[r2SCAN] SnGeHf2O6, sheet (remark: doubtful: the cell and its end members may not have kept one structure): ΔE_mix vs. isostructural 2D SnHfO₃ and 2D GeHfO₃ = -0.718 meV/atom